Calculated properties

compound	symmetry	functional	remark	result
Sr2CoO2Br2	I4/mmm	r2SCAN+rVV10	-	maximum atomic magnetic moment μ_max 2.40 Bohr magnetons; μ_0M_s 0.00 T; E(lowest non-FM order) − E(FM) -115 meV per magnetic atom
double perovskite Cs2CuInBr6	-	HSEsol	-	theoretical direct band gap 0.57 eV; volumetric mass density 5.05 g/cm3; signed distance to the hull of all other phases (positive above) 44 meV/atom
CrRuAs	P-62m	GGA-PBE	-	V/N 15 Å³/atom
Pd3O2(P2O7)	C2/m	r²SCAN	the magnetic order is undecided	magnetic moment 0.0 μB/atom
VSCl	I41md	r²SCAN	-	theoretical direct band gap 0.11 eV
Ba5(BO3)2Te2	P-6m2	GGA-PBE	-	magnetic moment 0.0 μB/atom
K4CrAgAs2	Imm2	r²SCAN	-	volumetric mass density 3.22 g/cm3; cohesion energy 2.34 eV atom⁻¹
NaReO4 (sodium perrhenate)	F-43m	GGA-PBE	-	magnetic moment 0.0 μB/atom
SrTiN2	P4/nmm	derived from r2SCAN and from the RPA on formation and cohesion (on PBEsol's orbitals)	-	shift in formation energy E_f on going from DFT to RPA 0.19 eV atom⁻¹
Pb2TiSnO6	R3m	HSE	-	V/N 13 Å³/atom
Tl2Au2ThTe4	C2/m	r2SCAN+rVV10	-	V/N 30 Å³/atom
Al3BO6	P1	r²SCAN	-	V/N 8 Å³/atom
Rb2Ti4O9	C2/m	r2SCAN+rVV10	-	volumetric mass density 4.08 g/cm3; signed distance to the hull of all other phases (positive above) -9 meV/atom; cohesion energy 6.29 eV atom⁻¹
Bi2O2IBr	P4/nmm	HSE06+D3	-	theoretical direct band gap 2.83 eV; volumetric mass density 8.40 g/cm3
LiCaCuF6	P-31c	r²SCAN	-	theoretical direct band gap 2.58 eV
Sr2CuO2Br2	I4/mmm	r2SCAN+rVV10	-	volumetric mass density 5.26 g/cm3; signed distance to the hull of all other phases (positive above) -40 meV/atom; cohesion energy 4.62 eV atom⁻¹